First-principles data

monoclinic indium gallium zinc oxide (P2/m), zinc–zinc defect pair (Zn_Ga–Zn_Ga), Ga and Zn ordered in rows, charge 0, spin 1, about C2h symmetry by DD-PBE0 on HSE06 geometries -> total spin population on the Ga atoms 0.00 electrons, total spin population on the In atoms -0.01 electrons, total spin population on the O atoms 1.97 electrons, total spin population on the Zn atoms 0.03 electrons